Computed values

According to rev-vdW-DF2, CH2N adsorbed on Mo(111) has a nearest surface Mo distance from adsorbate C of 2.24 angstrom, a nearest surface Mo distance from adsorbate N of 2.07 angstrom, a length of the C–H bond in the adsorbed state of 1.10 angstrom and a length of the C–N bond in the adsorbed state of 1.40 angstrom.